| Compound | Symmetry | Method | Hole effective mass in the heaviest direction [m0] | Hole density-of-states effective mass [m0] | Energy separation to the next band at the valence band maximum [eV] | Smallest energy separation to the next band among states near the valence band maximum [eV] | Electron DOS effective mass m*_DOS (limited) [m0] |
|---|---|---|---|---|---|---|---|
| BiICl2 | Pnma, #62 | r2SCAN+D3 | 2.39 | 3.97 | 0.00 | 0.00 | 1.68 |